Task: estimate the LAK on r2SCAN geometries result for an O atom (bonded to 1 In, 1 Ga and 2 Zn; to 1 In, 1 Ga and 1 Zn without the defect; 2.54 Å from the defect) at interstitial H (charge -1; as H on metal; nearest metals Zn at 1.6 Å, Ga at 1.7 Å, Zn at 3.0 Å, Zn at 3.2 Å and Ga at 3.3 Å) in InGaZnO4 in the amorphous state (remark: such values missed their lab check; a learned potential made the glass; usually not the lowest form at this charge).
Answer: ¹⁷O NMR quadrupolar coupling parameter C_Q 3.28 MHz